crystal, space group, theory, remark, formation energy per atom [eV atom⁻¹]
CaBaAsF, "P4/nmm, tetragonal", LDA, doubtful: it includes the strain energy of another functional's geometry, -2.2